[HSEsol] monoclinic hafnium oxide, Y(Hf)-F(O), ground-state structure at each charge state q (remark: not checked against measurements): transition level above valence band (+1/0) = 0.22 eV, pressure coefficient of the transition level's height above the valence band (+1/0) = 10 meV/GPa, pressure coefficient of the transition level's depth below the conduction band (+1/0) = 2 meV/GPa
[DD-r²SCAN] α-alumina, La(Al)-Ga(Al), ground-state structure at each charge state q (remark: its two charges lie on unlike sites or axes; not checked against measurements): transition level above valence band (0/-2) = 8.80 eV, pressure coefficient of the transition level's height above the valence band (0/-2) = 34 meV/GPa, pressure coefficient of the transition level's depth below the conduction band (0/-2) = 16 meV/GPa
[DFT-HSE06] aluminum nitride, Be(Al)-Be(Al), ground-state structure at each charge state q (remark: the pair may not be bound; its two charges lie on unlike sites or axes; not checked against measurements): transition level above valence band (-1/-2) = 1.86 eV, pressure coefficient of the transition level's height above the valence band (-1/-2) = -8 meV/GPa, pressure coefficient of the transition level's depth below the conduction band (-1/-2) = 52 meV/GPa
[DFT-HSE06] cubic Ga7AlAs8 (space group F-43m), point defect Ba(Al), atomically ordered alloy (remark: spin-orbit coupling matters here, and is left out; not checked against measurements): transition level above valence band (+1/0) = 0.22 eV, transition level below conduction band (+1/0) = 1.27 eV, transition level above valence band (0/-1) = 0.73 eV, transition level below conduction band (0/-1) = 0.76 eV
[HISS] HfZrO4 (space group Pc), S on O's site, on the O site with 2 Hf + 2 Zr neighbours at a mean 2.19 Å, net spin 1 μB at charge +5 and 0 μB at charge +4, in a metastable form at charge +5 (remark: it has rearranged away from the named sites; one charge is never the lowest (negative U); an unsure charge correction; a lower structure may be missing; the host itself traps this carrier about as well; this method missed its lab check): transition level above valence band (+5/+4) = 0.52 eV, transition level below conduction band (+5/+4) = 5.97 eV